| Crystal | Space group | System | Theory | Remark | Result |
|---|---|---|---|---|---|
| TiSrLi2S4 | I-42m | - | Meep, on r²SCAN with the gap of HSE06 | - | efficiency η of a metalens zone (λ = 532 nm) 55 % |
| LaAcO2Te | P3m1 | - | Meep, on r²SCAN+rVV10 with the gap of HSE06 | - | efficiency η of a metalens zone (λ = 532 nm) 60 % |
| 4H-silicon carbide | - | gap: HSE06, wavelength: 532, pitch: 239, height: 266 | an index that was given by hand | with an index that was given by hand | efficiency η of a metalens zone (λ = 532 nm) 67 %; index of refraction of the film at 532 nm 2.68; 532 nm k value of the film 0.00 |
| HfTiNb4O8N4 | C2/m | - | Meep, on r²SCAN with the gap of HSE06 | - | efficiency η of a metalens zone (λ = 532 nm) 66 % |
| Al2CS | I-42d | - | Meep, on r²SCAN with the gap of HSE06 | - | efficiency η of a metalens zone (λ = 532 nm) 62 % |
| Ti5HfO12 | Cmmm | - | Meep, on r²SCAN with the gap of HSE06 | - | efficiency η of a metalens zone (λ = 532 nm) 58 % |
| TiZrLa2O4N2 | Pc | - | Meep, on r²SCAN with the gap of HSE06 | - | efficiency η of a metalens zone (λ = 532 nm) 67 % |
| SrLaTiN3 | C2/c | - | Meep, on r²SCAN with the gap of HSE06 | - | efficiency η of a metalens zone (λ = 532 nm) 77 % |